[r²SCAN+rVV10 with HSE06 band edges] Pm-3m NbIr3(110) on F-43m BAs(110) (remark: this method failed a lab check: a barrier's change between two metals on one substrate): electron barrier = 1.25 eV, hole barrier = 0.502 eV